| compound | case | functional | remark | adsorbate binding energy Eb (more negative = stronger binding) [eV] |
|---|---|---|---|---|
| AlMe3 adsorbed on α-cristobalite SiO2(101) with 4.9 Si-H per nm² | non-dissociative adsorption, θ = 0.61 nm⁻² | RPBE-D3//r²SCAN+rVV10 | not checked against measurements; counts from the monomer, though the vapour can be largely dimers | -0.44 |